DFT results

Na₃WO₃F₃ in R3 | DFT-HSE06 | bulk modulus: 47 GPa
Sn₂GeSi in R3m | DFT-r2SCAN | volume: 27.9 Å³/atom